Computed values

With HSE, we obtain for CuMnBr4 in I-4 (wavelength: 270) a HSE06 refractive index at 270 nm of 1.89 and a birefringence Δn (λ = 270 nm, HSE06 bands) of 0.049.